Computed values

compound & symmetry & system & functional & remark & result \\
\hline
molybdenum at the coherent interface between Ir(111) and Ru(0001) & - & most stable site, one solute atom per 0.77 nm², matched at 1:1 surface cells, rotated by 0°, Ru strained by 0.5% and 0.5% & r2SCAN & an idealized interface, with no sites tried inside the Ru & shortest Mo-Ir distance from the solute 2.69 Å; Bader charge of the Mo solute 1.21 e; Voronoi volume of the Mo solute 14.0 Å³ \\
polar o-phase ZrO$_{2}$ (Pca21, No. 29) with anion-site fractions of 3.12% N and 3.12% H & - & stress-free, Zr32O60N2H2 cell, uniform polarization reversal with oxygen crossing the cation planes, through Pbcm & r²SCAN+rVV10 & this method missed its lab check; real films switch at far lower fields & intrinsic coercive field from the path's steepest slope (forward) 14.5 MV/cm; intrinsic coercive field from the path's steepest slope (backward) 14.0 MV/cm \\
second saddle point on the path by which water cleaves the Si–O bond of the SiGe model compound SiH$_{2}$(GeH$_{3}$)-OH in aqueous solution & - & 3 further explicit waters, in pure water, associative path; at this point: Si-O breaks and 2 H transfers & B3LYP-D4/C-PCM & - & Si-O distance (bond to the leaving group) 1.861 Å; magnitude of the imaginary frequency 313 cm-1 \\
ordered Mg$_{0.25}$Zn$_{0.75}$Se & P-43m & point defect $\mathrm{C_{i}}$, an ordered alloy & DD-RSH-CAM & - & distance from the C atom to its nearest neighbour, Se (charge +2) 1.85 Å; distance from the C atom to its nearest neighbour, Se (charge +1) 1.92 Å; distance from the C atom to its nearest neighbour, Se (charge 0) 1.82 Å; distance from the C atom to its nearest neighbour, Se (charge -1) 1.89 Å; distance from the C atom to its nearest neighbour, Zn (charge -2) 1.95 Å \\
amorphous In-Ga-Zn oxide (In:Ga:Zn = 1:4:1) & - & Ga atom (neighbours O at 1.88, 1.90 and 1.90 Å; nearest metal Ga at 2.66 Å; 1.44 Å from the defect) at an O vacancy with one H 3.0 Å away (charge 0; as a hydroxyl; the missing O was bonded to 1 In and 2 Ga; the metals nearest to the vacant site are Ga at 1.4 Å, In at 1.7 Å, Ga at 1.7 Å, Ga at 3.3 Å and Ga at 3.4 Å) & LAK on r²SCAN geometries & not checked against measurements; a learned potential made the glass; it may ionize in a larger cell; the isotropic part lacks core polarization & isotropic ⁶⁹Ga hyperfine coupling -359 MHz; principal ⁶⁹Ga hyperfine value (smallest in size) -315 MHz; principal ⁶⁹Ga hyperfine value (middle in size) -374 MHz; principal ⁶⁹Ga hyperfine value (largest in size) -387 MHz \\
Rh(CH2CHCH2)(CO) adsorbed on Si-terminated MnP-type RhSi(011) (axes b < a < c) precovered with 15.2 Si per nm² & - & 1.58 nm² cell & RPBE//rev-vdW-DF2 & the same calculation in rev-vdW-DF2 missed its lab check on clean surfaces; the clean surface was searched harder than the layer & change in adsorption energy from the clean surface (positive if weaker) 0.32 eV \\
AlN (wurtzite), O content 6.25% of anion sites, compensating cation vacancies 2.08% of cation sites & - & (0001) film at -2% biaxial strain, Al47N45O3 cell, uniform polarization reversal through the layered hexagonal structure & r²SCAN+rVV10 & this method missed its lab check; real films switch at far lower fields & intrinsic coercive field from the path's steepest slope (forward) 46.6 MV/cm; intrinsic coercive field from the path's steepest slope (backward) 46.6 MV/cm \\
h-BN-like ZnO with 8.33% Ca substitution on the cation sublattice, layers constrained to be planar & - & clamped to the wurtzite phase's (0001) plane at +3% biaxial strain, one quasi-random Zn44Ca4O48 cell & LDA & not checked against measurements & lattice constant a 3.328 Å; lattice constant c 4.598 Å \\
zircon-type ZrSiO$_{4}$ & - & $\mathrm{v_{O}}$-mediated $\mathrm{N_{O}}$ diffusion, path: the lowest for long-range travel, charge -1 & r2SCAN & a rival form or path lies close; not checked against measurements & migration volume (positive if pressure raises the barrier) 9.6 Å³; slope of the migration barrier with tensile biaxial strain in the (001) plane -103 meV/%; slope of the migration barrier with tensile strain under uniaxial stress along [100] (minimum over orientations) -65 meV/%; slope of the migration barrier with tensile strain under uniaxial stress along [100] (maximum over orientations) -34 meV/% \\
second intermediate in the aqueous cleavage of the Si-N bond of Si(NHSiH3)2(NH2)-NHSiH3 (a cluster model of silicon nitride) by F⁻ with NH4⁺ & - & 3 further explicit waters, etchant at 1 mol/L, its parts already together, associative path; at this point: adduct & B3LYP-D4/C-PCM & - & Si-N distance (bond to the leaving group) 1.778 Å; Si-F distance (new bond) 1.830 Å; angle between the new bond and the bond to the leaving group 85 degrees \\
4H-SiC & - & nearest-neighbor $\mathrm{Cl_{C}}$–$\mathrm{P_{Si}}$ pair, 4H polytype, charge +1, spin 1/2, on the hexagonal site of C and the hexagonal site of Si, about Cs symmetry, nucleus: Si with 3 C at 1.83 Å and 1 Cl at 2.46 Å, with the most spin & PBEsol on HSE06 geometries & - & net spin on the atom (in its Voronoi cell) 0.238 electrons \\
clean GaAs(110) surface after addition of 3.0 Cl/nm² & - & recoil ejection of As from the surface, kick along the outward normal to the As atom, which has 2 As-Ga and 1 As-As bonds to the surface and lies 0.50 Å below the highest atom, 1.35 nm² cell at 0 K, one trajectory after a recoil of 6.337 eV & r²SCAN molecular dynamics & - & greatest force pulling the As back 3.80 eV/Å; rise of the As at the greatest force 1.01 Å; angle of its flight from the normal (as the As comes clear) 23 degrees; kinetic energy of its lateral motion (as the As comes clear) 0.10 eV; kinetic energy of the slab (as the As comes clear) 1.32 eV; largest displacement in the slab (as the As comes clear) 0.92 Å \\
reaction of aqueous Au(C$_{3}$H$_{4}$N$_{2}$)(OH) with C$_{3}$H$_{3}$N$_{2}$⁻ to form Au(C$_{3}$H$_{3}$N$_{2}$)$_{2}$⁻ and H$_{2}$O & - & ligand, in any protonation state: pyrazole & ωB97M-V/SMD//B3LYP-D4 with no outer waters & this method missed its lab check; the method's mean absolute error on like measurements is 9.3 log units & log10 of the binding constant at 25 °C 13.0; standard Gibbs energy of reaction at 25 °C -74.5 kJ/mol \\
Ga_Nb in a-Ni$_{60}$Nb$_{40}$ & - & mean over sites & r2SCAN & not checked against measurements; a learned potential made the glass; only 2 sites gave a value & substitution energy (against bulk Ga and bulk Nb) -0.28 eV \\
hydroxylated anatase TiO$_{2}$(001) at a terminal OH coverage of 4.7 nm⁻² & - & F atom (bonded to Ti of the surface) of intact adsorbed ClF3, coverage 0.78 per nm² & PBEsol ΔSCF on r²SCAN+rVV10 geometries & not checked against measurements; the real surface's full reconstruction is left out; partly dissociated, with a bond stretched by over 18% & core-level F 1s binding-energy shift (relative to F bonded to Cl in gaseous ClF3, a mean over 3 such atoms) -3.38 eV \\
Ga$_{2}$O$_{3}$ (amorphous) & - & O atom (bonded to 3 Ga; 3.77 Å from the defect) at interstitial H (charge -1; as a hydroxyl; nearest metals Ga at 2.4 Å, Ga at 2.4 Å, Ga at 2.5 Å, Ga at 3.0 Å and Ga at 3.2 Å) & HSE06 on r²SCAN geometries & such values missed their lab check; a learned potential made the glass; metals trap two of the electrons & quadrupole coupling C_Q of ¹⁷O 4.53 MHz \\